First-principles data

With r2SCAN meta-GGA, we obtain for monoclinic Ir3Ba2O10 (C2/m) an electronic density of states at the Fermi level N(EF) of 0.17 per eV per atom.
Calculations on rhombohedral Cd2TeS (R3m) with r2SCAN+rVV10 yield a ⟨V_Bader⟩(Cd) of 22.5 Å3, a ⟨V_Bader⟩(Te) of 41.5 Å3 and a ⟨V_Bader⟩(S) of 31.7 Å3.
Calculations on monoclinic BiLuO4 (P2_1/c) with r2SCAN meta-GGA (remark: elastically unstable) yield a C46 of 6.8 GPa.
With r2SCAN meta-GGA, we obtain for Heusler InPd2Mg an optical reflectivity R at 450 nm of 33 %, an optical reflectivity R at 550 nm of 59 %, an optical reflectivity R at 633 nm of 78 % and an optical reflectivity R at 650 nm of 81 %.
With HSE06 hybrid DFT, we obtain for triclinic C13H12ClNO2 (P-1) a theoretical band gap Eg of 3.78 eV.
Calculations on monoclinic GaAu8Mn2 (C2/m) with r2SCAN meta-GGA yield a minimum manganese–gold bond distance d_min of 2.80 Å and a minimum gold–gallium bond distance d_min of 2.82 Å.
With r2SCAN+SOC, we obtain for monoclinic Rb2SiTeSe2 (C2/m) a valence-band spin splitting Δv of 0.00 meV, a spin-splitting parameter α of the valence band of 0.00 eV Å, a conduction-band spin splitting of 0.00 meV and a spin-splitting parameter α of the conduction band of 0.00 eV Å.
Calculations on monoclinic Zn2RuLa (C2/c) with r2SCAN meta-GGA yield an EFG Vzz (La) of 24.4 ×10²¹ V/m², a ηQ(La) of 0.44, an abs(CQ) for La of 122 MHz, a highest nuclear quadrupole resonance frequency of lanthanum of 25.6 MHz, an EFG Vzz (Ru) of 18.5 ×10²¹ V/m² and a ηQ(Ru) of 0.36.